r2SCAN run on vacant O site with SH introduced, near the interface of amorphous Al2O3 on amorphous InGaZnO4, d_int = 0.6 Å (in a-Al2O3, from interface #1) (remark: one site in one model; a lower structure may be missing; the passivant doesn't stay bonded at the defect; includes a wider rearrangement of the stack; not checked against measurements) finished: SH binding energy Eb (vs. free radical, EF at the a-InGaZnO4 CBM, positive = bound) = 0.87 eV